First-principles data

compound & symmetry & case & method & remark & result \\
\hline
rhombohedral CsKInBi & R3m & at 1 GPa & LAK & - & electron effective mass m* 0.51 m_e \\
Cr3Ni & Pm-3n & - & GGA-PBEsol & - & atomic volume 11 A^3/atom \\
chalcopyrite copper aluminum ditelluride & - & -0.8% uniaxial strain along [100] & PET-OMat-S (machine-learned potential) & - & strain energy per atom 0.202 meV per atom; uniaxial normal stress (compression negative) -0.283 GPa \\
monoclinic Ag$_{2}$CaCl$_{4}$ & C2/m & - & DD-r2SCANH & - & theoretical band-gap energy 5.2 eV \\
1T-Sc2CCl2 & P-3m1 & - & rev-vdW-DF2 & - & B$_{0}$ 49 GPa \\
tetragonal Nb$_{5}$In$_{2}$Sn & I4/mmm & - & SevenNet-l3i5 (machine-learned potential) & - & atomic volume 19 A^3/atom \\
orthorhombic Co$_{10}$NiPtAl$_{4}$ & Imm2 & -4.5% uniaxial strain along [100], other dimensions held & SOGGA & - & near-Fermi-level density of states (DOS, window half-width ≈ 0.4 eV) 1.175 states/eV per atom; spin polarisation of the electronic states near the Fermi level -57.44 %; highest spin moment of any atom 1.339 Bohr magnetons \\
trigonal InGa$_{2}$N$_{2}$Sb & P3m1 & on the lattice of InAl2N2Sb & r²SCAN & - & near-Fermi-level density of states (DOS, window half-width ≈ 0.2 eV) 0.171 states/eV per atom \\
cubic Mg$_{4}$Hf$_{4}$Cu$_{3}$AgIn$_{4}$ & P-43m & - & PET-MAD-S 1.6 (machine-learned potential) & - & Hill shear modulus 32.36 GPa; Hill Young's modulus E$_{H}$ 86.43 GPa; C$_{11}$ 112.7 GPa; C$_{12}$ 74.91 GPa; C$_{44}$ 46.37 GPa; Poisson's ratio (Hill) 0.335 \\
KCoF3 & P4/mmm & +0.75% uniaxial strain along [001] & HSE & - & net spin moment 0.0 Bohr magnetons per atom \\
cubic Sn$_{4}$GaS$_{8}$ & F-43m & - & PET-OMat-S (machine-learned potential) & - & formation enthalpy -0.4 eV/atom \\
tetragonal Sc$_{5}$Rh$_{4}$Pd & P4/mmm & - & MACE-MPA-0 (machine-learned potential) & - & formation enthalpy -1.0 eV/atom \\
CdGeO3 & R-3c & - & rSCAN & - & electron effective mass m* 0.21 m_e \\
hexagonal SnHBr$_{3}$ & P6$_{3}$ & - & HSE06+D3(BJ) & - & theoretical lowest direct bandgap 4.423 eV; reciprocal of the direction-averaged inverse hole effective mass 2.658 m_e \\
SiSn & I-4 & -0.8% biaxial strain in the (001) plane & GFN1-xTB (tight binding) & - & strain energy per atom 0.628 meV per atom; mean in-plane stress σ$_{∥}$ (positive = tensile) -0.445 GPa \\
orthorhombic Nb$_{2}$AlSn$_{3}$ & Fdd2 & - & HSE & - & atomic volume 22 A^3/atom \\
cubic V$_{7}$Ag & Im-3m & - & BEEF-vdW & - & near-Fermi-level density of states (DOS, window half-width ≈ 0.2 eV) 1.381 states/eV per atom; Hill shear modulus 54.38 GPa; Hill Young's modulus E$_{H}$ 147.7 GPa; C$_{11}$ 245.8 GPa; C$_{12}$ 136.8 GPa; C$_{44}$ 54.33 GPa \\
orthorhombic GePb$_{3}$ & Pmmn & - & r²SCAN & - & near-Fermi-level density of states (DOS, window half-width ≈ 0.2 eV) 0.226 states/eV per atom \\
tetragonal RbBe$_{4}$As$_{3}$ & P4/mmm & on the lattice of CsBe4As3 & HSE & - & theoretical band-gap energy 1.1 eV \\
KRhF6 & R-3 & - & BEEF-vdW & - & atomic volume 16 A^3/atom \\
orthorhombic NbW$_{5}$Mo & Fmm2 & +2% biaxial strain in the (010) plane & HSE & - & near-Fermi-level density of states (DOS, window half-width ≈ 0.2 eV) 0.342 states/eV per atom \\
monoclinic C$_{4}$H$_{7}$N$_{3}$Se$_{2}$ & P2$_{1}$/c & - & HSE06+D3 & - & average distance from the Se site to its first coordination shell 1.849 Å \\
MnN2Se2 & P-3m1 & - & rSCAN & doubtful: it includes the strain energy of another functional's geometry & formation enthalpy -0.4 eV/atom \\
tetragonal La$_{3}$YIn$_{4}$ & P4/mmm & +4.5% uniaxial strain along [100], other dimensions held & GGA-PBEsol & - & near-Fermi-level density of states (DOS, window half-width ≈ 0.2 eV) 0.604 states/eV per atom; strain energy per atom 10.90 meV per atom; uniaxial normal stress (compression negative) 2.609 GPa \\